Simulation summary

| crystal | system | method | remark | frozen-atom removal energy (to take neutral Cl far away with every atom frozen) [eV] |
|---|---|---|---|---|
| (111)-oriented Si slab terminated with one H per top atom and then given 5.2 Cl-for-H substitutions per nm² | recoil ejection of Cl from the surface, topmost Cl, bonded to 1 surface Si atom, initial velocity along the outward normal, 1.15 nm² supercell, T = 0 K | RPBE on r2SCAN geometries | the same calculation in r2SCAN missed its lab check on differences between elements' cohesive energies | 3.78 |